r2SCAN+rVV10 run on a-HfO2 (6.7 OH/nm²), inhibitor layer of methanethiol (bound by MeSH + OH* → CH3S* + H2O), 1.19 nm² supercell, coverage of 0.8 molecules/nm² (remark: one patch of a glass that a learned potential made) finished: covered area fraction (van der Waals spheres) = 0.15, maximum pinhole diameter = 10.2 angstrom, average height of each molecule's highest atom above the surface = 1.6 angstrom